Calculations on Ga substituting for Al (next to 8 Al and 4 W) in W2CoAl5 (P4/mmm) (1 in 20) with DFT-PBEsol yield a substitutional energy of 0.21 eV.
With PET-MAD-S 1.6 (machine-learned potential), we obtain for a C atom occupying a N lattice site (C(N)) in WC-type NbN (substitution level 1/18) a substitutional energy of 1.54 eV.
Calculations on an As atom occupying a S lattice site (As(S)) (next to 3 Ta) in TaMoS2Se2 (P3m1) (substitution level 1/8) with PBE+D3(BJ) yield a substitutional energy of 2.27 eV.
With DFT-r2SCAN, we obtain for an Y atom occupying a Tb lattice site (Y(Tb)) in TbLaCo4 (F-43m) (substitution level 1/4) (remark: doubtful: it includes the strain energy of another functional's geometry) a substitutional energy of -0.24 eV.
With DFT-PBEsol, we obtain for an Al atom occupying a Sn lattice site (Al(Sn)) in SnSi2O6 (C2) (substitution level 1/4) (remark: doubtful) a substitutional energy of -1.83 eV.
Calculations on Ti substituting for Cr in FeCr2S4 (I41/amd) (1 in 8) with DFT (LDA) (remark: doubtful: it includes the strain energy of another functional's geometry) yield a substitutional energy of -2.04 eV.
Calculations on B substituting for C (site 2 of 2) in Hf4C3N (R-3m) (1 in 12) with DFT-PBEsol yield a substitutional energy of 1.19 eV.
With MACE-MPA-0 (machine-learned potential), we obtain for N substituting for O (3-fold site) in HfO2 (Pca21) (1 in 16) a substitutional energy of 5.15 eV.
Calculations on C substituting for As in omeiite (OsAs2) (Pnnm) (1 in 16) with DFT-PBEsol yield a substitutional energy of 3.88 eV.
Calculations on an As atom occupying a N lattice site (As(N)) (site 2 of 4) in Ga5AlN6 (R3) (substitution level 1/24) with LAK (remark: doubtful: it includes the strain energy of another functional's geometry) yield a substitutional energy of 3.65 eV.
Calculations on an O atom occupying a P lattice site (O(P)) (next to 4 In) in In2GaP3 (I-4m2) (substitution level 1/15) with DFT-PBEsol yield a substitutional energy of -1.22 eV.
With r²SCAN+D3(BJ), we obtain for Mo substituting for W in NbWSSe3 (P3m1) (1 in 4) a substitutional energy of -0.43 eV.